hybrid DFT (HSE06) predicts that the C_O-C_O complex in monoclinic zirconium dioxide in P21/c, no. 14 (charge -1, spin 1/2, on the O site with 4 Zr at a mean 2.21 Å and the O site with 3 Zr at a mean 2.09 Å, about C1 symmetry, nucleus: Zr with 6 O at 2.03 to 2.51 Å and 1 C at 2.26 Å, 2.26 Å from the atom with the most spin) (remark: hardly checked against measurements for such a metal; this charge is never the stable one; much of the isotropic part may be the PAW potential's error; the isotropic part is numerically unsure by about 3 MHz; the orbital term is left out, and may be large; the isotropic part lacks core polarization) has an isotropic ⁹¹Zr hyperfine coupling a of 26.1 MHz.